According to r2SCAN+rVV10, H2 adsorbed on a full inhibitor layer of hexafluoroacetylacetone (enol) (bound by Hhfac + OH* → C5HO2F6* + H2O; 0.7 per nm²) on methylated a-SiO2 representing SiOCH, with surface densities of 2.8 nm⁻² for Si-CH3 and 1.4 nm⁻² for OH (cell footprint 1.45 nm²) (remark: this method missed its lab check on layers' densities and losses; one patch of a glass that a learned potential made; the slab may have a lower form) has a molecular adsorption energy (negative if bound) of -0.04 eV.